Simulation summary

[rev-vdW-DF2] AlB5N3P3 (space group P-6m2): harmonic mean of the directional hole effective masses = 0.203 m_0